Computed values

According to r²SCAN with HSE06 band edges, an Al dopant on a Zn site in zinc oxide (defect formation energy minimized over growth conditions) (remark: further charges may be stable) has a formation energy with Fermi level in mid gap of -1.07 eV.